First-principles data

At the GGA-PBEsol level, As1 In5 N4 [No. 119] shows a lowest optical-branch frequency at the BZ center (negative for an imaginary mode) of 41.88 cm^-1.

At the HSE06+BSE level, Be2 Mg1 S3 [No. 9] shows a 589 nm refractive index with excitonic contributions included of 2.360.

According to GGA-PBEsol, TaNi2Al3 [P4/mmm] (remark: without LO-TO splitting) has an ω_max(Γ) of 358 cm^-1.

According to HSE06+D3(BJ), P2 Te1 [No. 11] (remark: doubtful) has a calculated minimum direct band gap of 0.301 eV.

According to rev-vdW-DF2, Hf2 N1 Zr1 [No. 65] (remark: doubtful: it includes the strain energy of another functional's geometry) has an E_form of -1.09 eV per atom.

At the PET-OMat-S (machine-learned potential) level, Al1 As1 Ga3 N3 [No. 8] shows a highest zone-center phonon frequency of the computed cell of 607.8 cm^-1 and a Ga₄N₃As–Al₄N₃As mixing energy (Cm endmembers as reference) of -5.142 meV/atom.

At the HSE level, In1 Pd3 [No. 59] shows a lowest optical-branch frequency at the BZ center (negative for an imaginary mode) of 60.84 cm^-1.

According to r²SCAN, Ba1 O6 Ta2 [No. 12] (remark: doubtful) has a reciprocal of the direction-averaged inverse hole effective mass of 1.321 m_e.